{"compound": "HfNbN2", "space_group": "Pbcm", "method": "HISS+SOC", "computed E_gap [eV]": 0.00}
{"compound": "(11-20) InAu4Sc2Mg surface", "space_group": "R-3m, no. 166", "system": "film thickness 11.7 Å", "method": "SOGGA", "density of electronic states g(E) within roughly 0.2 eV on either side of the Fermi level [states/eV per atom]": 0.544}